Formula, Space group, System, Functional, Result
NpAs2, P4/nmm, "(100) surface, 3.9 Å film", PBEsol+SOC, surface energy 1.34 J/m²
(311)-oriented fluorite-type PtIn2 surface, -, 3.8 Å slab, HSE12, density of states within about 0.2 eV of the Fermi level 0.661 states/eV per atom